crystal	space group	case	theory	remark	result
wurtzite GaN	-	Ca-on-Ga substitution adjacent to an As-on-N substitution (CaGa–AsN), charge 0, spin 1/2, about C3v symmetry	PBEsol on HSE06 geometries	-	net spin on all the As atoms 0.49 electrons; net spin on all the Ca atoms 0.08 electrons; net spin on all the Ga atoms 0.06 electrons; net spin on all the N atoms 0.37 electrons
diamond (C)	-	substitutional Mg adjacent to substitutional As (MgC–AsC), charge 0, spin 1/2, about C3v symmetry	HSE06 hybrid DFT	-	net spin on all the As atoms 0.25 electrons; net spin on all the C atoms 0.71 electrons; net spin on all the Mg atoms 0.04 electrons
zinc-blende GaAs	F-43m	As on Ga's site next to interstitial H, charge 0, spin 1/2, about C3v symmetry	DD-PBE0 on HSE06 geometries	this charge is never the stable one	net spin on all the As atoms 0.84 electrons; net spin on all the Ga atoms 0.15 electrons; net spin on all the H atoms 0.01 electrons